{"compound": "NiSi", "space_group": "Pnma", "system": "I_i diffusion, in its equilibrium configuration I kicks out a host Si atom and occupies its site", "method": "RPBE on rescaled r2SCAN geometries", "remark": "not checked against measurements; the lowest interstitial has a host atom off its site, which may take a high barrier to reach; the small cell strains the interstitial, raising its energy; the small cell strains the saddle, raising its energy", "diffusion barrier along [010] without ZPE correction [eV]": 1.87, "energy barrier for [010] diffusion with zero-point vibrational energy from r2SCAN [eV]": 1.86}